Simulation summary

Task: estimate the DFT (r2SCAN) result for Ti6Mo9CuZnGe4C12 in P3.
Answer: volume 12 Å³ per atom

Q: What does DFT (r2SCAN) give for SnSi2O6 in C2?
A: The volume is 14 Å³ per atom.

Task: estimate the r2SCAN+rVV10 result for Hf3ZrS8 in R-3m.
Answer: volume 23 Å³ per atom

Q: What does r2SCAN+rVV10 give for InNbMoO7 in P-3?
A: The volume is 14 Å³ per atom.

Q: What does r2SCAN+D4 give for BS in P-62c?
A: The volume is 14 Å³ per atom.

Task: estimate the DFT (r2SCAN) result for Ho2ScRu2Si3 in Amm2.
Answer: volume 18 Å³ per atom

Q: What does DFT (r2SCAN) give for HfZrCN in P4/nmm?
A: The volume is 12 Å³ per atom.

Task: estimate the DFT (r2SCAN) result for CaMgCdAs2 in P3m1.
Answer: volume 24 Å³ per atom